## Li2Sn(OH)6·2H2O in P21/c, No. 14, at 300 K
r²SCAN+rVV10 results
frequency below which heat is carried in 100 nm grains (50%): 68 cm-1
frequency below which heat is carried in 100 nm grains (90%): 197 cm-1

## ordered Hf0.25Zr0.75O2 in P-1, No. 2, at 600 K
r2SCAN results
median free path (heat carriers): 15 nm
median speed (heat carriers): 3.4 km/s
median lifetime (heat carriers): 4.0 ps

## rock salt zirconium carbide in Fm-3m, No. 225, hole-type charge carriers
r²SCAN+SOC results
remark: The undoped crystal's own electrons and holes change the coefficient by 10 μV/K or more up to 10²¹ per cm³ at 300 K, up to 10²¹ at 600 K and up to 10²¹ at 900 K, and the second set's often at heavier doping and lower temperature too. Those values, of which some even have their sign reversed, hang on the overlap, and on giving electrons and holes the same relaxation time. r2SCAN can close a real gap. HSE06 gives these bands no gap
Seebeck coefficient at 900 K (doping 1e+18 per cm³): -15 μV/K
Seebeck coefficient at 900 K (doping 1e+19 per cm³): -15 μV/K
Seebeck coefficient at 900 K (doping 1e+20 per cm³): -13 μV/K
Seebeck coefficient at 900 K (doping 1e+21 per cm³): 5 μV/K

## C16H16CdN6O8 in P-1, No. 2, conduction electrons
r²SCAN+SOC results
remark: The electrons are so heavy that they may hop rather than move in bands, which the calculation assumes
Seebeck coefficient at 600 K (doping 1e+18 per cm³): -750 μV/K
Seebeck coefficient at 600 K (doping 1e+19 per cm³): -551 μV/K
Seebeck coefficient at 600 K (doping 1e+20 per cm³): -352 μV/K
Seebeck coefficient at 600 K (doping 1e+21 per cm³): -140 μV/K

## RhAsSe in P213
r2SCAN results
static dielectric constant: 22.5

## ordered SnSe0.25S0.75 in Pm, No. 6, conduction electrons
HSE06+SOC results
Seebeck coefficient at 900 K (doping 1e+18 per cm³): -558 μV/K
Seebeck coefficient at 900 K (doping 1e+19 per cm³): -376 μV/K
Seebeck coefficient at 900 K (doping 1e+20 per cm³): -209 μV/K
Seebeck coefficient at 900 K (doping 1e+21 per cm³): -108 μV/K

## CaB2C6 in Fmm2
r2SCAN results
formation energy: -0.21 eV/atom

## Bi2CuPtO6 (bismuth copper platinum oxide) in P21/c, No. 14, at 600 K
r2SCAN results
lattice thermal conductivity: 2.8 W/(m K)
isotopically pure lattice thermal conductivity: 2.8 W/(m K)
lattice thermal conductivity in 100 nm grains: 2.2 W/(m K)
lattice thermal diffusivity: 0.94 mm²/s
isochoric heat capacity: 2.99 MJ/(m³ K)
heat capacity weighted anharmonic linewidth percent of frequency: 5.0